DFT results

intermetallic TiNi₂Cu in No. 225
functional: GGA-PBE
formation energy: -0.29 eV/atom

lanthanum silver oxide (LaAgO₃) in No. 167, initial space group R-3c
functional: revPBE
formation energy: -1.58 eV/atom